Simulation summary

DFT (r2SCAN) gives MgPdZn11 (C2/m, monoclinic) a states at the Fermi level per eV per atom of its element (Pd 4d) of 0.14 and a states at the Fermi level per eV per atom of its element (Zn 3d) of 0.007. r2SCAN+U+rVV10 predicts that RaCoCl4 (I41/amd, tetragonal) has a distance to the next valence band of its spin of 0.00 eV. r2SCAN+rVV10 predicts that Tl4MgBr6 (P4/mnc, tetragonal) has an energy above hull of 5 meV/atom, a cohesive energy of 2.99 eV/atom, a density of 6.48 g/cm³ and a formation energy with spin-orbit coupling of -1.100 eV/atom. DFT (r2SCAN) gives Ca2Ni3AuGe4 (P-4m2, tetragonal) a colour CIELAB (L*) of 79, a colour CIELAB (a*) of 2, a colour CIELAB (b*) of 11 and a colour CIELAB (C*) of 11.